Computed values

At the r2SCAN meta-GGA level, tetragonal Pd$_2$CoFe (P4/mmm) shows a nearest neighbours (Co–Pd) of 2.66 Å and a nearest neighbours (Fe–Pd) of 2.66 Å.
According to r²SCAN+rVV10, orthorhombic Bi$_3$Zn$_2$Sr$_2$ (Cmcm) has a mean Bader charge (Sr) of 1.37 e, a mean Bader charge (Zn) of 0.01 e and a mean Bader charge (Bi) of -0.92 e.
At the r²SCAN+rVV10 level, tetragonal Bi$_2$Pt$_2$Ba (I4/mmm) shows a plasma frequency of 4.67 eV, a rms Fermi velocity of 6.94 ×10⁵ m/s, a resistivity times mean free path of 16.9 ×10⁻¹⁶ Ω m², a lowest plasma frequency of 3.17 eV, a highest plasma frequency of 5.26 eV and a resistivity times mean free path along best axis of 13.5 ×10⁻¹⁶ Ω m².
At the r²SCAN+rVV10 level, triclinic C$_9$H$_{10}$BrNO$_4$S (P$\bar{1}$) shows a nearest neighbours (H–N) of 1.02 Å, a nearest neighbours (C–H) of 1.08 Å, a nearest neighbours (C–O) of 1.21 Å, a nearest neighbours (C–C) of 1.39 Å, a nearest neighbours (O–S) of 1.44 Å and a nearest neighbours (C–Br) of 1.90 Å.
According to HSE06 hybrid DFT, triclinic C$_{20}$H$_{16}$N$_2$O$_2$ (P$\bar{1}$) has a computed band gap of 3.0 eV.
At the r2SCAN meta-GGA level, Rh(Se2O5)(SeO4) (Cc) shows a hole mass (at 9° from the normal to the bc plane) of 2.1 m_e, a hole mass (at 9° from c) of 3.2 m_e and a hole mass (along b) of 15 m_e.
At the r2SCAN meta-GGA level, tetragonal Bi$_4$AgPd$_{15}$ (P4/mmm) shows an interband ε2 (3 eV) of 12 and an interband ε2 (5 eV) of 6.6.
According to r2SCAN meta-GGA, rhombohedral RhNi$_2$Ba (R3m) has a largest spin moment within a sphere of 0.61 μB.